compound	symmetry	system	theory	result
calcium mercury germanide Ca2HgGe	#225	-	hybrid DFT (HSE06)	minimum optical phonon frequency ω_min at the Γ point (imaginary modes negative) 60.77 1/cm
RhNiSb	P4/nmm	-	PET-OMat-S (machine-learned potential)	minimum optical phonon frequency ω_min at the Γ point (imaginary modes negative) 72.95 1/cm
BaY2O4	Cmcm	on the lattice of BaLa2O4	HSE12s	minimum optical phonon frequency ω_min at the Γ point (imaginary modes negative) -130.7 1/cm
SbTeCl	#186	-	rev-vdW-DF2	minimum optical phonon frequency ω_min at the Γ point (imaginary modes negative) 22.86 1/cm; lattice thermal conductivity at 300 K, averaged over x, y and z 2.249 W/m-K; in-plane (⊥ c) lattice thermal conductivity at 300 K 2.962 W/m-K; c-axis lattice thermal conductivity at 300 K 0.824 W/m-K; average κ_L at 300 K (isotopically pure) 2.266 W/m-K
ordered AlP0.6As0.4	#5	-	DFT (PBEsol)	minimum optical phonon frequency ω_min at the Γ point (imaginary modes negative) 122.9 1/cm; average high-frequency dielectric constant 8.789; static refractive index n(0) averaged over directions 2.965
Cu2OSe	#122	-	PET-OMat-S (machine-learned potential)	minimum optical phonon frequency ω_min at the Γ point (imaginary modes negative) 33.03 1/cm
ZnGaAlS2O2	#5	(001) plane strained biaxially by +2%, remaining dimensions unchanged	hybrid DFT (HSE06)	minimum optical phonon frequency ω_min at the Γ point (imaginary modes negative) 98.12 1/cm
titanium gallium silicide Ti6GaSi	#200	-	PET-OMat-S (machine-learned potential)	minimum optical phonon frequency ω_min at the Γ point (imaginary modes negative) 145.9 1/cm